According to HSE06, rhombohedral MgSb₂I₂ (R3̄m) (carriers: electrons) has a HSE06 conduction-band effective mass in the light-mass direction of 0.26 m₀, a HSE06 electron effective mass along the heaviest direction of 1.49 m₀, an assured electron density-of-states effective mass (HSE06) of 2.06 m₀, an electron complexity factor (HSE06) of 13.6, an assured Fermi surface complexity factor for electrons from HSE06 of 13.6 and a smallest HSE06 direct gap between the first and second conduction bands near the band edge of 0.77 eV.
According to HSE06, tetragonal ordered Cd₀.₅Zn₀.₅Se (I4̄2d) (carriers: both) has a HSE06 conduction-band effective mass in the light-mass direction of 0.13 m₀, a HSE06 electron effective mass along the heaviest direction of 0.13 m₀, a density of states effective mass for electrons m_de with the HSE06 hybrid functional of 0.12 m₀, an assured electron density-of-states effective mass (HSE06) of 0.12 m₀, an electron complexity factor (HSE06) of 0.9 and an assured Fermi surface complexity factor for electrons from HSE06 of 0.9.
At the HSE06 level, orthorhombic ordered Sb₂Se₀.₅S₂.₅ (Pmn2₁) (carriers: electrons) shows a HSE06 conduction-band effective mass in the light-mass direction of 0.18 m₀, a HSE06 electron effective mass along the heaviest direction of 8.27 m₀, an assured electron density-of-states effective mass (HSE06) of 1.46 m₀, an electron complexity factor (HSE06) of 5.7, an assured Fermi surface complexity factor for electrons from HSE06 of 5.7 and a smallest HSE06 direct gap between the first and second conduction bands near the band edge of 0.00 eV.
According to HSE06, In4O5(NO3)2 (C2/c) (carriers: electrons) has a HSE06 conduction-band effective mass in the light-mass direction of 0.36 m₀, a HSE06 electron effective mass along the heaviest direction of 1.19 m₀, a density of states effective mass for electrons m_de with the HSE06 hybrid functional of 0.51 m₀, an assured electron density-of-states effective mass (HSE06) of 0.51 m₀, an electron complexity factor (HSE06) of 1.1 and an assured Fermi surface complexity factor for electrons from HSE06 of 1.1.